HSE06 run on Aurivillius-phase SrBi2Ta2O9 (Cmc21), Ga on Ta's site finished: closest gallium–oxygen distance, charge state +2 = 1.86 Å, distance of the Ga atom from the lattice site, charge +2 = 0.32 Å, closest gallium–oxygen distance, charge state +1 = 1.84 Å, distance of the Ga atom from the lattice site, charge +1 = 0.41 Å, closest gallium–oxygen distance, charge state 0 = 1.85 Å, distance of the Ga atom from the lattice site, charge 0 = 0.32 Å